a V_O + NH complex near the a-Al₂O₃/a-SiO₂ interface (distance from interface 1 into the amorphous Al₂O₃: 1.2 Å) was studied in TASK (remark: one site in one model; one charge is only metastable; the glass itself may hold the carrier; the passivant doesn't stay bonded at the defect; the same calculation in HSE06 missed its lab check), where its (+3/+2) charge transition level above the a-Al₂O₃ VBM equals -0.87 eV.